{"formula": "clean TiN(100)", "case": "reaction Mo(NtBu)2(NMe2)2 → Mo(NtBu)2(NMe2)* + NMe2* (Mo(NtBu)2(NMe2)2 = bis(tert-butylimido)bis(dimethylamido)molybdenum) at a full inhibitor layer of ethanol (bound by EtOH → C2H5O* + ½ H2; 6.7 per nm²), less one molecule per cell,, 1.78 nm² cell, gas at 10 Pa", "xc": "transition-state theory on optB88-vdW//r²SCAN+rVV10", "remark": "not checked against measurements; a product has no bond to the surface, and might desorb; the product can fall back, so it assumes a further step that takes 1 s; with estimated vibrations", "log10 of the net rate per site in s⁻¹, ignoring competing reactions (150 °C)": -22.9, "log10 of the net rate per site in s⁻¹, ignoring competing reactions (250 °C)": -22.2, "log10 of the net rate per site in s⁻¹, ignoring competing reactions (350 °C)": -21.7}
{"formula": "amorphous Si3N4 with 4.3 NH2 and 4.3 NH per nm²", "case": "reaction N-H* + MoO2Cl2 → N-MoO2Cl* + HCl at a full inhibitor layer of butanoic acid (bound by nPrCOOH + NH2* → C4H7O2* + NH3; 4.3 per nm²), less one molecule per cell,, 1.16 nm² cell", "xc": "r²SCAN+rVV10", "remark": "one patch of a glass that a learned potential made; the slab has a lower form", "Bader charge of the reacting N atom at the transition state [e]": -1.62, "Bader charge of the reacting H atom at the transition state [e]": 0.43, "Bader charge of the reacting Mo atom at the transition state [e]": 2.52, "Bader charge of the reacting Cl atom at the transition state [e]": -0.57}
{"formula": "coherently strained Ta on Ir(111)", "xc": "r²SCAN+rVV10", "remark": "this method missed its lab check on wetting", "energy per atom to add monolayer 1 from the unstrained bulk metal (negative if it wets) [eV]": -0.06, "energy per atom to add monolayer 2 from the unstrained bulk metal [eV]": 0.22, "energy per atom to add monolayer 3 from the unstrained bulk metal [eV]": 0.44, "change in surface energy from the first monolayer, against the bulk metal [J/m²]": -0.14, "binding energy per atom of the first monolayer against free atoms (positive if bound) [eV]": 8.36, "energy per atom to bury the first monolayer under the substrate's top layer [eV]": -1.03}
{"formula": "A-type La2O3", "case": "migration of the Ti_La–V_La pair, path: the lowest for long-range travel within one plane, charge -2", "xc": "HSE06", "remark": "not checked against measurements", "lowest principal value of the saddle's elastic dipole less the ground state's orientation average (positive if it expands the crystal) [eV]": 5.6, "middle principal value of the saddle's elastic dipole less the ground state's orientation average (positive if it expands the crystal) [eV]": 9.9, "highest principal value of the saddle's elastic dipole less the ground state's orientation average (positive if it expands the crystal) [eV]": 23.4}
{"formula": "bare W(110)", "case": "reaction C5H13O2Si* + H2O → C5H14O3Si + H* at a full inhibitor layer of trimethoxy(propyl)silane (bound by Si(nPr)(OMe)3 → SiC5H13O2* + CH2O* + ½ H2; 2.0 per nm²), 1.48 nm² cell, gas at 10 Pa", "xc": "transition-state theory on r²SCAN+rVV10", "remark": "this method missed its lab check on layers' densities and losses; a lower path may exist; other bonds change too; the loss may only thin the layer; the reference surface relaxed to a lower form; with estimated vibrations", "log10 of the net rate per site in s⁻¹, ignoring competing reactions (150 °C)": -9.1, "log10 of the net rate per site in s⁻¹, ignoring competing reactions (250 °C)": -7.2, "log10 of the net rate per site in s⁻¹, ignoring competing reactions (350 °C)": -5.9, "log10 of the net rate per site in s⁻¹, ignoring competing reactions (450 °C)": -4.9}
{"formula": "4H-SiC (P63mc) with Al on 2.78% of the Si sites (1.3×10²¹ cm⁻³)", "case": "periodic array of neutral dopants, site beside 4 C (hexagonal), at the undoped r2SCAN lattice, site symmetry 3m", "xc": "r2SCAN", "remark": "the same calculation in HSE06 missed its lab check; another form is close in energy, and other methods may prefer it", "change from spin-orbit coupling in the optical effective mass (undoped host with as many holes in rigid bands) [%]": 0.0}
{"formula": "Y5Pd2In4", "sg": "Pbam", "case": "r2SCAN structure, axes c < a < b", "xc": "r2SCAN", "product ρλ of resistivity and mean free path (constant mean free path, along a) [×10⁻¹⁶ Ω m²]": 27.9, "product ρλ of resistivity and mean free path (constant mean free path, along b) [×10⁻¹⁶ Ω m²]": 46.5, "product ρλ of resistivity and mean free path (constant mean free path, along c) [×10⁻¹⁶ Ω m²]": 14.8, "product ρλ of resistivity and mean free path (constant mean free path, from the conductivity's mean over directions) [×10⁻¹⁶ Ω m²]": 24.0}
{"formula": "Se-doped InP (F-43m, 3.1×10²⁰ cm⁻³, 1.56% of P sites substituted)", "case": "periodic array of neutral dopants, at the undoped r2SCAN+rVV10 lattice, no spin-orbit coupling", "xc": "TASK on r²SCAN geometries", "remark": "not checked against measurements", "number of free electrons per dopant": 1}